Computed values

GeC (P63/mmc); LDA (remark: doubtful: it includes the strain energy of another functional's geometry); formation energy from the elements 0.9 eV/atom
ordered Cs₀.₅Rb₀.₅NaSe₀.₅S₀.₅ (Amm2); PBEsol (remark: doubtful: it relaxed to a cell whose proportions differ from the given one's by over 8%); formation energy from the elements -1.1 eV/atom
Ta4V3 (P6/mmm); HSE06; formation energy from the elements -0.1 eV/atom
Mn-Au-Al compound MnAu₅Al (P4/mmm); PBEsol; formation energy from the elements -0.1 eV/atom
Ba-Zn compound BaZn₂ (C2/c); PBEsol+D3 (remark: doubtful: it includes the strain energy of another functional's geometry); formation energy from the elements -0.1 eV/atom
lead tin sulfide Pb₃SnS₄ (Pmn2₁); PBEsol; formation energy from the elements -0.5 eV/atom
lead beryllium tin telluride Pb₂BeSnTe₄ (P2/m); PBEsol; formation energy from the elements -0.2 eV/atom
strontium hafnium tin selenide Sr₂HfSnSe₆ (P4mm); LDA (remark: doubtful: it includes the strain energy of another functional's geometry); formation energy from the elements -1.1 eV/atom
AlScZnSe₂Te₂ (C2); HSE06 (remark: doubtful: it includes the strain energy of another functional's geometry); formation energy from the elements -1.0 eV/atom
InMoIr2 (P4/mmm); TM; formation energy from the elements -0.2 eV/atom
Rb2AgHoF6 (P4/mcc); SevenNet-0 (machine-learned potential); formation energy from the elements -2.9 eV/atom
Cs4Pd2Te3Se (C2/m), Cm order with 0% unlike pairs; HSE06; formation energy from the elements -1.0 eV/atom
Cd₂BeTe₂Se (Cm); PBEsol; formation energy from the elements -0.3 eV/atom
LaScOS2 (P4/nmm); vdW-DF2; formation energy from the elements -2.8 eV/atom
Pb₅GeO₈ (P-1); rev-vdW-DF2; formation energy from the elements -1.3 eV/atom
In2MnZr2S6 (C2/m); MACE-MPA-0 (machine-learned potential); formation energy from the elements -1.0 eV/atom
Ru-Pt-Ni compound Ru₄PtNi (P3m1); PBEsol; formation energy from the elements 0.1 eV/atom
MgGe₂I₆ (C2/m); PET-OMat-S (machine-learned potential) (remark: doubtful: it includes the strain energy of another functional's geometry); formation energy from the elements -0.7 eV/atom
Hf2SnSSe5 (Cm); LDA (remark: doubtful: it includes the strain energy of another functional's geometry); formation energy from the elements -1.0 eV/atom
NiGe₂SeTe₂ (I4/mmm); PET-OMat-S (machine-learned potential) (remark: not the ground state); formation energy from the elements 0.0 eV/atom
titanium tin tantalum sulfide TiSnTaS₆ (P3m1); optB88-vdW (remark: doubtful: it includes the strain energy of another functional's geometry); formation energy from the elements -1.1 eV/atom
Ir7Pb (Fm-3m); LDA (remark: doubtful: it includes the strain energy of another functional's geometry); formation energy from the elements 0.3 eV/atom
ordered La₂Ni₃PtSi₀.₅Ge₃.₅ (I-42m); r2SCAN+rVV10; formation energy from the elements -0.8 eV/atom
potassium nickel cobalt hydride K₂NiCoH₆ (P-3m1); PBEsol; formation energy from the elements -0.2 eV/atom